{"formula": "Na3Ca2TaO6", "sg": "Fddd, No. 70", "case": "neutral copper interstitial (Cu_i), 24-site supercell, all Δμ = 0 relative to the elemental phases", "xc": "r²SCAN+rVV10", "defect formation energy [eV]": 5.2}
{"formula": "Cd6Zn2SSe7", "sg": "P3m1, No. 156", "case": "neutral zinc on the cadmium site (Zn_Cd) (site 3 of 6), 48-site supercell, all Δμ = 0 relative to the elemental phases", "xc": "GGA-PBEsol", "defect formation energy [eV]": -0.2}
{"formula": "Au3InSnBi", "sg": "R3", "case": "neutral Sn vacancy, 24-atom cell, from the pure elements", "xc": "r²SCAN", "remark": "doubtful: it includes the strain energy of another functional's geometry", "defect formation energy [eV]": 0.6}
{"formula": "Zr10FeSb5", "sg": "C2, No. 5", "case": "neutral zirconium vacancy (V_Zr) (15-fold site), 32-site supercell, all Δμ = 0 relative to the elemental phases", "xc": "r²SCAN", "defect formation energy [eV]": 2.3}